First-principles data

hybrid DFT (HSE06) run on In4SnO8 [C2/m], -2.4% uniaxial strain along [001], other dimensions held finished: computed Eg (direct) = 2.977 eV
DFT (PBEsol) run on ordered In0.4Ga0.6P0.6As0.4 [R3m] finished: average volume per atom = 23.2 Å³/atom